Crystal  Space group  Functional  Result
Mg4W2O9  C2/c  HSE06 hybrid DFT  maximum absolute local magnetic moment on W (atomic-sphere integration) 0.38 μB
melilite-type Ca2MgGe2O7  -  r2SCAN meta-GGA  electron effective mass m* 0.45 m0
La2Pt2Al  C2/c  r2SCAN meta-GGA  plasma frequency ωp 2.63 eV; rms band velocity at the Fermi level 3.12 ×10⁵ m/s; ρ0λ product 23.3 ×10⁻¹⁶ Ω m²; ωp,min 2.41 eV; highest plasma frequency ωp in any direction 2.98 eV; ρ0λ along the best axis 19.4 ×10⁻¹⁶ Ω m²
YCu6O8  Fm-3m  r2SCAN meta-GGA  yttrium 4d density of states at the Fermi energy per eV per yttrium atom 0.005; copper 3d density of states at the Fermi energy per eV per copper atom 0.094; oxygen 2p density of states at the Fermi energy per eV per oxygen atom 0.080
Ba3Au9Sn2  Immm  r2SCAN meta-GGA  imaginary part of the interband dielectric function at 0.5 eV 50; imaginary part of the interband dielectric function at 0.75 eV 50; imaginary part of the interband dielectric function at 1 eV 45; imaginary part of the interband dielectric function at 1.25 eV 38; imaginary part of the interband dielectric function at 1.5 eV 24; imaginary part of the interband dielectric function at 2 eV 17
InCrF6  C2/m  HSE06 hybrid DFT  computed band gap 5.28 eV
CeCuOTe  P21/m  r2SCAN meta-GGA  first-neighbor distance r(Ce–O) 2.35 Å; first-neighbor distance r(Cu–Te) 2.62 Å
Bi4HgS7  Cm  r2SCAN shifted to the HSE06 gap + SOC  index of refraction at 589 nm almost perpendicular to the ab-plane 4.27; index of refraction along b at a wavelength of 589 nm 4.80; index of refraction at 589 nm along a principal axis tilted 8° from a 4.86
C19H14Cl3N2ORh  P-1  r2SCAN+rVV10  first-neighbor distance r(H–C) 1.08 Å; first-neighbor distance r(C–O) 1.15 Å; first-neighbor distance r(N–C) 1.32 Å; C–C nearest-neighbor distance 1.37 Å; first-neighbor distance r(C–Cl) 1.77 Å; first-neighbor distance r(Rh–C) 1.82 Å
Ti2AuAl2  P4/mbm  r2SCAN meta-GGA  occupation n_3d per Ti atom 2.9; normalized first moment of the occupied Ti 3d projected density of states about EF -1.44 eV; occupation n_5d per Au atom 9.5; normalized first moment of the occupied Au 5d projected density of states about EF -5.73 eV; occupation n_3p per Al atom 2.5; normalized first moment of the occupied Al 3p projected density of states about EF -3.23 eV
TaAu  P4/nmm  r2SCAN meta-GGA  absorptive part ε2 of the interband dielectric function averaged from 800 to 2500 nm 22
Pt2Bi3  R-3c  r2SCAN+rVV10  shear modulus G 19.8 GPa; elastic modulus (E) 55.3 GPa; Poisson coefficient 0.40; mass per unit volume 13.2 g/cm^3; hydrostatic bulk modulus 86.4 GPa; universal elastic anisotropy index 0.43
Zr3Al3C5  P63/mmc  r2SCAN meta-GGA  Re εr at 633 nm wavelength 1.8; imaginary part of the relative permittivity at 633 nm 8.1
YV2Fe5Co5  Imm2  r2SCAN meta-GGA  net magnetization 1.31 μB/atom
YFeAl5  P4/mmm  r2SCAN meta-GGA  imaginary part of the interband dielectric function at 0.5 eV 65; imaginary part of the interband dielectric function at 0.75 eV 43; imaginary part of the interband dielectric function at 1 eV 36; imaginary part of the interband dielectric function at 1.25 eV 31; imaginary part of the interband dielectric function at 1.5 eV 28; imaginary part of the interband dielectric function at 2 eV 22
strontium triarsenide  C2/m  r2SCAN+rVV10  E_f -0.73 eV atom⁻¹
thallium cobalt trichloride  P63/mmc  HSE06 hybrid DFT  computed Eg (direct) 4.24 eV; computed band gap in the presence of spin-orbit coupling 4.21 eV
Ti5CN4  Immm  r2SCAN meta-GGA  C11 557 GPa; C12 135 GPa; C13 177 GPa; C22 605 GPa; C23 135 GPa; C33 557 GPa
PbHgMnO4  Imma  HSE06 hybrid DFT  maximum absolute local magnetic moment on Mn (atomic-sphere integration) 4.08 μB
NiGa2Se4  P-3m1  HSE06 hybrid DFT  computed Eg (direct) 1.70 eV
Cu4Au3Ga4  P1  r2SCAN meta-GGA  imaginary part of the interband dielectric function at 0.5 eV 145; imaginary part of the interband dielectric function at 0.75 eV 114; imaginary part of the interband dielectric function at 1 eV 71; imaginary part of the interband dielectric function at 1.25 eV 46; imaginary part of the interband dielectric function at 1.5 eV 25; imaginary part of the interband dielectric function at 2 eV 11
chalcanthite (CuSO4·5H2O)  -  r2SCAN+rVV10  B/G 2.47; compressional wave velocity 5.04 km s⁻¹; shear sound velocity 2.59 km s⁻¹; mean sound speed 2.90 km s⁻¹; Debye temperature (ΘD) 427 K; minimum lattice thermal conductivity κ_min 1.4 W m-1 K-1
inverse spinel magnesium indium oxide  P4122  r2SCAN shifted to the HSE06 gap  long-wavelength refractive index 1.92; electronic part of the relative permittivity (εel) 3.70; 589 nm refractive index 1.98; optical birefringence (λ → ∞) 0.002; birefringence at 589 nm 0.002; V-number 19
C3H3Br2Cu2N3  P63mc  r2SCAN+rVV10  energy above the ground-state hull 186 meV per atom; cohesive energy 4.39 eV atom⁻¹; mass per unit volume 3.39 g/cm^3